DFT results

formula, case, theory, remark, initial-state In 1s binding energy relative to the average for indium in the defect-free film [eV], initial-state ΔBE(In 1s) vs. the same atom without the defect [eV]
amorphous In-Ga-Zn oxide (In:Ga:Zn = 4:1:1), "In atom (with a share of the trapped electrons; neighbours O at 2.06, 2.10, 2.15 and 2.35 Å; nearest metal In at 2.97 Å; 1.94 Å from the defect) at an O vacancy (charge 0; the missing O was bonded to 4 In; nearest metals In at 1.6 Å, In at 1.9 Å, In at 2.0 Å, In at 2.7 Å and In at 3.6 Å)", r2SCAN, not checked against measurements; a learned potential made the glass; with the core hole its sign may differ, 0.72, 0.49